Calculated properties

With r²SCAN with spin–orbit coupling, we obtain for Sc3OsC4 (C2/m, no. 12) (remark: The undoped crystal's own electrons and holes change the coefficient by 10 μV/K or more up to 10²¹ per cm³ at 300 K, up to 10²¹ at 600 K and up to 10²¹ at 900 K, and the second set's often at heavier doping and lower temperature too. Those values hang on the overlap, and on giving electrons and holes the same relaxation time. r2SCAN can close a real gap. HSE06 gives these bands no gap) a largest principal value of the undoped σ/τ tensor at room temperature of 270 ×10¹⁸ per Ω m s, a largest principal value of the undoped σ/τ tensor at 600 K of 270 ×10¹⁸ per Ω m s, a largest principal value of the undoped σ/τ tensor at 900 K of 270 ×10¹⁸ per Ω m s, a σ_2/τ (undoped, 300 K) of 79 ×10¹⁸ per Ω m s, a σ_2/τ (undoped, 600 K) of 78 ×10¹⁸ per Ω m s and a σ_2/τ (undoped, 900 K) of 77 ×10¹⁸ per Ω m s.

Calculations on Cu2CdSnSe3S (Cm) (at 300 K) with r2SCAN meta-GGA yield a lattice thermal conductivity (k_L) of 4.9 W/mK, an isotope-pure lattice thermal conductivity (LTC) of 4.9 W/mK, a phonon thermal conductivity for a grain size of 100 nm of 2.0 W/mK, a lattice thermal diffusivity α_L of 3.0 mm²/s, a volumetric heat capacity at constant volume of 1.66 MJ/(m³ K) and a heat-capacity-weighted relative anharmonic linewidth (% of phonon frequency) of 3.9.

With HSE06 with spin–orbit coupling, we obtain for p-type carriers in Lu2CCl2 (R-3m, no. 166) a Seebeck coefficient at 600 K and a carrier concentration of 1e+18 cm⁻³ of 816 μV/K, a Seebeck coefficient at 600 K and a carrier concentration of 1e+19 cm⁻³ of 617 μV/K, a Seebeck coefficient at 600 K and a carrier concentration of 1e+20 cm⁻³ of 420 μV/K and a Seebeck coefficient at 600 K and a carrier concentration of 1e+21 cm⁻³ of 230 μV/K.

Calculations on electrons in LaPdP (P63/mmc) with HSE06 with spin–orbit coupling yield a Seebeck coefficient at room temperature and a carrier concentration of 1e+18 cm⁻³ of -7 μV/K, a Seebeck coefficient at room temperature and a carrier concentration of 1e+19 cm⁻³ of -7 μV/K, a Seebeck coefficient at room temperature and a carrier concentration of 1e+20 cm⁻³ of -8 μV/K and a Seebeck coefficient at room temperature and a carrier concentration of 1e+21 cm⁻³ of -13 μV/K.

Calculations on Ba2MgP2 (Cmc21, no. 36) with r²SCAN+rVV10 yield a mean phonon frequency ⟨ω⟩ for Ba atoms of 88 cm-1, a mean phonon frequency ⟨ω⟩ for Mg atoms of 223 cm-1 and a mean phonon frequency ⟨ω⟩ for P atoms of 209 cm-1.

Calculations on electrons in alpha-SnO (P4/nmm) with HSE06 with spin–orbit coupling yield a Seebeck coefficient at 900 K and a carrier concentration of 1e+18 cm⁻³ of -143 μV/K, a Seebeck coefficient at 900 K and a carrier concentration of 1e+19 cm⁻³ of -177 μV/K and a Seebeck coefficient at 900 K and a carrier concentration of 1e+20 cm⁻³ of -154 μV/K.

With DFT (PBEsol), we obtain for Co5Al (Cmmm, no. 65) a bulk resistivity at room temperature of 10 μΩ·cm.

Calculations on CsCuS4 (P212121, no. 19) with r²SCAN+rVV10 yield a specific heat at constant volume at 298 K of 0.419 J/(g K).